At the HSE06 level, rhombohedral Ni3S2 (space group #155) (r2SCAN structure) shows an average Fermi velocity of 5.11 ×10⁵ m/s. At the LAK level, cubic La6Pd13Zn4 (space group #229) (r2SCAN structure) shows an average Fermi velocity of 4.06 ×10⁵ m/s. At the r2SCAN+SOC level, tetragonal LaPd2Ge2 (space group #139) (r2SCAN structure) shows an average Fermi velocity of 6.63 ×10⁵ m/s. At the r2SCAN+SOC level, tetragonal BaRhGe3 (space group #107) (r2SCAN structure) shows an average Fermi velocity of 6.35 ×10⁵ m/s.